Formula  Space group  System  Functional  Remark  Result
MoWRe2S4Te4  Cm  -  r2SCAN+D3(BJ)  -  mean atomic volume 21.6 Å3/atom
K4OBr2  I4/mmm  (100) surface, 12.8 Å film  vdW-DF2  -  valence band maximum below the vacuum level 3.04 eV
ZrCo2Al  Fm-3m, cubic  (110) surface plane, 6.4 Å thin film  HSE12s  -  calculated E_g 0.00 eV
TaPt2  -  thin (001)-oriented layer, about 10 Å thick, with palladium in place of the outermost platinum  r2SCAN meta-GGA  -  vacuum work function 4.82 eV
Ti3Rh6Fe2Co  C2/m, monoclinic  -  DFT (PBEsol)  -  bulk modulus B 225 GPa
Sc8S  P-62m, hexagonal  -  PET-MAD-S 1.6 (machine-learned potential)  -  mean atomic volume 22.6 Å3/atom
KMgTlSiTe4  I222  P substituting for Te, 1 in 16  B1WC  -  calculated widest band gap in the vicinity of the Fermi level 1.230 eV; calculated energy gap between occupied and unoccupied states 1.025 eV; net spin magnetisation per cell 1 μ_B; maximum atom-resolved spin moment 0.309 μ_B
Ba2LaRuO6  P-1, triclinic  substitutional magnesium on the lanthanum site, on 1 of 4 sublattice sites  DFT (PBEsol)  not the ground state; doubtful: differences from other cells or methods may come from unequal k-meshes, smearings or other settings  maximum atom-resolved spin moment 1.516 μ_B